## hexagonal CuCNO in P63mc, #186
TPSSh results
onset energy of strong light absorption (abs. coeff. 10/μm): 4.160 eV
spectral reflectance at 589 nm: 11.39 %
real refractive index (589 nm): 2.019
k (589 nm): 0.000
real refractive index (193 nm): 2.099
k (193 nm): 0.811